r2SCAN+rVV10//rev-vdW-DF2 run on CH3CCHCCH3 adsorbate on Ni2Al3(10-11), Al-terminated (remark: the same calculation in rev-vdW-DF2 missed its lab check) finished: formation energy (against CH4(g) and H2(g)) = 4.25 eV
r²SCAN run on bare Si0.5Ge0.5(100)-p(2×2) with asymmetric dimers, one impact of a neutral 5 eV H atom, incident along the normal, on a line that passes 0.80 Å from Ge at the top and 1.81 Å from Ge 1.5 Å below the top, slab at 0 K, at the moment of the greatest force on the projectile (remark: not checked against measurements; one trajectory, not a mean) finished: potential energy (relative to the slab at rest and the projectile far away) = 2.45 eV
r²SCAN run on monoclinic hafnia (P2_1/c, monoclinic), Lu-W pair (LuHf–WHf), charge +1 finished: Bader charge of O (one atom 1.2 Å from the defect's centre) = -1.22 e, Bader charge of O (one atom 1.3 Å from the defect's centre) = -1.15 e, Bader charge of O (one atom 2.4 Å from the defect's centre) = -1.17 e, Bader charge of O (mean over 2 atoms 2.6 Å from the defect's centre) = -1.31 e, Bader charge of O (one atom 2.7 Å from the defect's centre) = -1.35 e, Bader charge of O (one atom 3.1 Å from the defect's centre, the lower in value of 2 sorts there) = -1.37 e
ωB97M-V//r2SCAN+rVV10 run on PH3 adsorbed on fluorinated α-Al2O3(1-102), with 8.2 terminal F and 8.2 bridging F per nm², coverage 0.82 per nm², intact (remark: not checked against measurements; the surface is metastable, as it has a lower form; a bond of the surface opens) finished: adsorption energy (negative if bound) = -0.61 eV
rev-vdW-DF2 on r2SCAN+rVV10 geometries run on non-crystalline SiOCN with 11 atom % H (represented by Si40O40N18C10H14), reaction Si-O + CH3OH → Si-OCH3 + H-O of one molecule with one Si-O bond, at one 1.6 Å bond picked as typical, with the attacked Si bonded to 3 O and 1 C, and the leaving O to 2 Si at an angle of 120° to the bond (remark: the same calculation in r2SCAN+rVV10 missed its lab check on reaction energies; the glass is a bond-switching model; other bonds change too; the attacked bond doesn't fully break) finished: reaction energy (from the free gas and the empty glass, negative if favourable) = 1.74 eV
RPBE on r2SCAN geometries run on diniobium nitride (P-31m, trigonal), Ir diffusion via vacancies, on Nb's site, paired with a vacancy of Nb (remark: not checked against measurements) finished: solute-vacancy binding energy (positive if they attract) = 0.50 eV
RPBE + transition-state theory with a kT/h prefactor run on threefold-coordinated Si with two O and one Si neighbours and an unpaired dangling bond, near the SiO2/Si(110) interface, 1.4 Å into the amorphous SiO2 from interface 1, total charge 0, reaction: Si-H + HCl → Si-Cl + H2 (remark: one path at one site in one model; the products have a lower arrangement; not checked against measurements) finished: log10 of the zero-point-corrected reverse rate per second (at 125 °C) = -6.2, log10 of the zero-point-corrected reverse rate per second (at 400 °C) = 1.9
rev-vdW-DF2 run on SiHI2 adsorbed on Si-terminated PtSi(011) (axes b < a < c) precovered with 3.8 CH3 per nm², 1.58 nm² cell (remark: this method missed its lab check on clean surfaces) finished: formation energy (against HI(g), SiH4(g) and H2(g)) = -2.65 eV, change in adsorption energy from the clean surface (positive if weaker) = 0.00 eV